diamond cubic Si in Fd-3m, interstitial Nb, charge +2, spin 3/2, about Td symmetry, nucleus: Si with 4 Si at 2.35 to 2.36 Å, 5.96 Å from the atom with the most spin, mean of 12 alike
functional: HSE06
remark: sensitive to the k-mesh; the isotropic part lacks core polarization
²⁹Si a_iso: -1.80 MHz
²⁹Si dipolar hyperfine coupling T (A∥ = a_iso + 2T): -0.32 MHz